Formula, Case, Method, Remark, Bond length d(Ru-H) [Å], Shortest Ru-Ru bond distance [Å], Longest Ru–Ru bond length [Å], Ru–As bond length to the adsorbate [Å]
pristine ruthenium (0001) substrate, "surface Ru atom (bonded to H and 9 Ru, and to As of the adsorbate; 0.1 Å above the adsorbate-free surface's top heavy atom; one of 3 alike) beside reacted AsH3 (split into As (on Ru) and 3 × H (on Ru)), areal coverage of 0.99 per square nanometer", r²SCAN+rVV10, other products may be lower, 1.83, 2.61, 2.81, 2.42